DFT results

9R-BaRuO3 (space group R-3m), -2% biaxial strain in the (0001) plane; SevenNet-0 (machine-learned potential); energy relative to the unstrained cell: 6.511 meV/atom; mean in-plane stress, positive in tension: -3.778 GPa